Calculated properties

gas-phase dissociative electron attachment e⁻ + SnCpCl3 → SnCpCl2⁻ + Cl / PBE0-D3(BJ)//ωB97X-D3(BJ) (remark: not checked against measurements) / 0 K thermochemical threshold energy -0.09 eV
gas-phase dissociative electron attachment e⁻ + WCp(NO) → WCp + NO⁻ / CCSD(T)//ωB97X-D3(BJ) (remark: not checked against measurements; some of this molecule's thresholds have a large triples correction; a ground state's spin is unsure; a structure keeps a stray imaginary mode) / 0 K thermochemical threshold energy 3.80 eV
the gas-phase dissociative electron attachment e⁻ + RuH(hfac)(CO)2 → RuH(CO)2⁻ + hfac, hfac: hexafluoroacetylacetonato / ωB97M-V//ωB97X-D3(BJ) (remark: not checked against measurements) / 0 K thermochemical threshold energy 3.15 eV
gas-phase dissociative ionization e⁻ + CoCp(chd) → CoCp + chd⁺ + 2 e⁻, chd: 1,3-cyclohexadiene / r2SCAN-D4//ωB97X-D3(BJ) (remark: not checked against measurements) / 0 K thermochemical threshold energy 10.94 eV
gas-phase dissociative ionization e⁻ + SePhCl → SePh + Cl⁺ + 2 e⁻ / PBE0-D3(BJ)//ωB97X-D3(BJ) (remark: not checked against measurements) / 0 K thermochemical threshold energy 15.47 eV
gas-phase dissociative ionization e⁻ + Hf(NMe2)(OH) → Hf(OH) + NMe2⁺ (rearranged) + 2 e⁻ / PBE0-D3(BJ)//ωB97X-D3(BJ) (remark: not checked against measurements) / 0 K thermochemical threshold energy 9.69 eV
gas-phase dissociative electron attachment e⁻ + PtMe3(NH2) → PtMe2(NH2) + CH3⁻ / ωB97M-V//ωB97X-D3(BJ) (remark: not checked against measurements) / 0 K thermochemical threshold energy 1.93 eV
gas-phase dissociative ionization e⁻ + TiCl4(NCMe) → TiCl3(NCMe)⁺ + Cl + 2 e⁻, NCMe: acetonitrile / CCSD(T)//ωB97X-D3(BJ) (remark: not checked against measurements; some of this molecule's thresholds have a large triples correction) / 0 K thermochemical threshold energy 10.19 eV
e⁻ + GeF(hmds) → GeF + hmds⁻ (gas-phase DEA), hmds: bis(trimethylsilyl)amido / r2SCAN-D4//ωB97X-D3(BJ) (remark: not checked against measurements) / 0 K thermochemical threshold energy 1.44 eV
gas-phase dissociative electron attachment e⁻ + BMe2(Me-amd) → BMe(Me-amd) + CH3⁻, Me-amd: N,N'-dimethylacetamidinato / CCSD(T)//ωB97X-D3(BJ) (remark: not checked against measurements) / 0 K thermochemical threshold energy 3.39 eV
gas-phase dissociative ionization e⁻ + Cr(CO)4(PMe3) → Cr(CO)3(PMe3)⁺ + CO + 2 e⁻ / r2SCAN-D4//ωB97X-D3(BJ) (remark: not checked against measurements; a ground state's spin is unsure) / 0 K thermochemical threshold energy 8.61 eV
gas-phase dissociative electron attachment e⁻ + GaBr3(NHMe2) → GaBr2(NHMe2)⁻ + Br / CCSD(T)//ωB97X-D3(BJ) (remark: not checked against measurements) / 0 K thermochemical threshold energy 1.52 eV
gas-phase dissociative ionization e⁻ + As(NEtMe)2(OH) → As(NEtMe)(OH) + NEtMe⁺ (rearranged) + 2 e⁻ / ωB97M-V//ωB97X-D3(BJ) (remark: not checked against measurements) / 0 K thermochemical threshold energy 7.75 eV
gas-phase dissociative electron attachment e⁻ + Pt(CO)3(py) → Pt(CO)2(py)⁻ (as loosely held pieces) + CO, py: pyridine / ωB97M-V//ωB97X-D3(BJ) (remark: not checked against measurements) / 0 K thermochemical threshold energy 0.01 eV
gas-phase reaction Mo(CO)5(tetrahydrofuran) + e⁻ → Mo(CO)5⁻ + tetrahydrofuran⁺ + e⁻, thf: tetrahydrofuran / PBE0-D3(BJ)//ωB97X-D3(BJ) (remark: not checked against measurements) / 0 K thermochemical threshold energy 8.13 eV
gas-phase dissociative electron attachment e⁻ + Co(CO)2(NO)(SMe2) → Co(CO)2(SMe2)⁻ + NO / B2GP-PLYP-D3(BJ)//ωB97X-D3(BJ) (remark: not checked against measurements; the double hybrid and the other functionals disagree) / 0 K thermochemical threshold energy -2.47 eV
gas-phase ion-pair formation e⁻ + SbMe2(NHtBu) → SbMe2⁻ + NHtBu⁺ (rearranged) + e⁻ / B2GP-PLYP-D3(BJ)//ωB97X-D3(BJ) (remark: not checked against measurements) / 0 K thermochemical threshold energy 6.68 eV
gas-phase dissociative electron attachment e⁻ + MgCp(OtBu) → MgCp + OtBu⁻ / B2GP-PLYP-D3(BJ)//ωB97X-D3(BJ) (remark: not checked against measurements) / 0 K thermochemical threshold energy 2.39 eV
gas-phase ion-pair formation e⁻ + LaH(OEt)2 → La(OEt)2⁺ + H⁻ + e⁻ / PBE0-D3(BJ)//ωB97X-D3(BJ) (remark: not checked against measurements) / 0 K thermochemical threshold energy 6.82 eV
dissociative electron attachment to gas-phase Cr(CO)5(PH3) producing Cr(CO)4(PH3)⁻ and CO / r2SCAN-D4//ωB97X-D3(BJ) (remark: not checked against measurements) / 0 K thermochemical threshold energy -0.01 eV
the gas-phase ion-pair formation e⁻ + RhCp(vtms) → Rh(vtms)⁺ (rearranged) + Cp⁻ + e⁻, vtms: vinyltrimethylsilane / B2GP-PLYP-D3(BJ)//ωB97X-D3(BJ) (remark: not checked against measurements) / 0 K thermochemical threshold energy 8.09 eV
gas-phase dissociative ionization e⁻ + TiCl2(NMe2)2 → TiCl2(NMe2) + NMe2⁺ (rearranged) + 2 e⁻ / B2GP-PLYP-D3(BJ)//ωB97X-D3(BJ) (remark: not checked against measurements) / 0 K thermochemical threshold energy 9.16 eV
the gas-phase dissociative electron attachment e⁻ + CoCp(C2Me2)(CO) → CoCp(C2Me2)⁻ + CO, C2Me2: 2-butyne / PBE0-D3(BJ)//ωB97X-D3(BJ) (remark: not checked against measurements) / 0 K thermochemical threshold energy 0.20 eV